With r2SCAN meta-GGA, we obtain for Nb2O5 (space group C2/c) a mean specific surface energy of the Wulff polyhedron of 0.74 J/m², a fractional area of the dominant set of symmetry-equivalent faces on the Wulff polyhedron of 38 %, a Wulff shape flatness of 1.34, an elongation of the equilibrium morphology of 1.15, an equilibrium crystal shape (ECS) sphericity Ψ of 0.86 and a formation energy of a 5 nm nanoparticle of -2.793 eV atom⁻¹.